formula & space group & functional & formation energy [eV/atom] & measured \\
\hline
MgGa(CN$_2$)$_2$(OH) & No. 9 & r²SCANh & -0.7 & - \\
K-Sr-Bi compound KSrBi & No. 62 & r²SCAN+rVV10 & -0.9 & - \\
GaOCl & Pbca & HSE & -1.7 & - \\
ruthenium gallium germanide (Ru$_4$GaGe$_3$) & No. 229 & r²SCAN+rVV10 & -0.3 & - \\
trigonal BaSi$_2$ & - & r²SCAN+rVV10 & -0.5 & BaSi2 (Pnma): formation enthalpy = -36.6 kcal/mol (298 K) \\
potassium thallium gallium telluride (KTlGa$_2$Te$_3$) & No. 12 & r²SCAN+rVV10 & -0.6 & - \\
La$_3$MnON$_4$ & No. 140 & r²SCAN & -1.7 & - \\
W$_{15}$Te$_6$Se$_{10}$S$_{14}$ & No. 8 & HSE06+D3 & -0.6 & - \\
beryllium chloride (BeCl$_2$) & No. 205 & PBE0 & -1.5 & BeCl2 (phase not stated): formation enthalpy = -468.6 kJ/mol (298 K) \\
NbSe$_2$I$_2$ & No. 12 & r²SCAN+D4 & -0.7 & - \\
Mn$_2$TeS & No. 31 & r²SCAN+rVV10 & -0.8 & - \\
calcium cobalt titanium oxide (CaCo$_3$Ti$_4$O$_{12}$) & No. 204 & r²SCAN+U & -2.7 & - \\